First-principles data

Task: estimate the HSE06 result for Be on B's site in cubic BAs (space group F-43m) (in its lowest form at each charge) (remark: not checked against measurements).
Answer: charge-state -1 relaxation volume, Fermi level pinned to the valence band edge 5.4 Å^3, ΔV_rel (q = -1, EF = EC) 6.4 Å^3, gradient of formation energy against tensile biaxial strain, (001) plane, charge -1, p-type limit (EF at VBM) -74 meV/% and dE_f/dε (uniaxial stress ∥ [110], tensile ε > 0, q = -1, EF = E_VBM) -37 meV/%

Task: estimate the HSEsol result for the Y_Zr-Y_Zr complex in zircon-type ZrSiO₄ (in its lowest form at each charge) (remark: the spin is unsure; not checked against measurements).
Answer: V_rel (q = 0) 16.9 Å^3

Task: estimate the r²SCAN (VASP) result for substitutional Ir solute on the Au site at a coherent (111) twin boundary in gold (Au) (space group Fm3̄m).
Answer: V_rel (far from the fault) -5.2 Å^3

Q: What does HSE06 give for the Al_Zr-Si_Zr complex in monoclinic zirconia (space group P2₁/c) (in its lowest form at each charge) (remark: not checked against measurements)?
A: The charge-state -1 relaxation volume, Fermi level pinned to the valence band edge is -5.2 Å^3, the ΔV_rel (q = -1, EF = EC) is -4.7 Å^3, the gradient of formation energy against tensile biaxial strain, (001) plane, charge -1, p-type limit (EF at VBM) is 277 meV/% and the dE_f/dε (uniaxial stress ∥ [100], tensile ε > 0, q = -1, EF = E_VBM) is 77 meV/%.

Q: What does r2SCAN give for the Zr_Si-Oᵢ complex in alpha-quartz silica (space group P3₂21) (in its lowest form at each charge) (remark: depends on the cell's size; not checked against measurements)?
A: The charge-state -2 relaxation volume, Fermi level pinned to the valence band edge is 38.9 Å^3, the ΔV_rel (q = -2, EF = EC) is 9.1 Å^3, the gradient of formation energy against tensile biaxial strain, (001) plane, charge -2, p-type limit (EF at VBM) is -170 meV/%, the dE_f/dε for uniaxial stress ∥ [100] (ε > 0 in tension, q = -2, EF = E_VBM, min. over orientations) is -162 meV/% and the maximum strain derivative of the defect formation energy over orientations, uniaxial tension along [100], charge state -2, Fermi level at the VBM is 24 meV/%.

Q: What does DD-r²SCAN give for the F_N-Zn_Ga complex in wurtzite gallium nitride (in its lowest form at each charge) (remark: not checked against measurements)?
A: The charge-state -1 relaxation volume, Fermi level pinned to the valence band edge is 6.2 Å^3, the ΔV_rel (q = -1, EF = EC) is 0.2 Å^3, the gradient of formation energy against tensile biaxial strain, (001) plane, charge -1, p-type limit (EF at VBM) is -21 meV/%, the dE_f/dε for uniaxial stress ∥ [100] (ε > 0 in tension, q = -1, EF = E_VBM, min. over orientations) is -50 meV/% and the maximum strain derivative of the defect formation energy over orientations, uniaxial tension along [100], charge state -1, Fermi level at the VBM is 57 meV/%.

Task: estimate the HSE06 result for the Inᵢ defect in rhombohedral lanthanum aluminate (space group R3̄c) (in the lowest form on its migration path) (remark: rough, as the host's stress is far from linear; depends on the cell's size; a rival form or path lies close; not checked against measurements).
Answer: charge-state +1 relaxation volume, Fermi level pinned to the valence band edge 31.8 Å^3 and ΔV_rel (q = +1, EF = EC) 30.4 Å^3

Q: What does HSE06 give for the Sn_Cd defect in zinc-blende cadmium telluride (space group F4̄3m) (in its lowest form at each charge) (remark: not checked against measurements)?
A: The charge-state +2 relaxation volume, Fermi level pinned to the valence band edge is 17.5 Å^3, the ΔV_rel (q = +2, EF = EC) is 45.0 Å^3, the gradient of formation energy against tensile biaxial strain, (001) plane, charge +2, p-type limit (EF at VBM) is -30 meV/% and the dE_f/dε (uniaxial stress ∥ [110], tensile ε > 0, q = +2, EF = E_VBM) is -15 meV/%.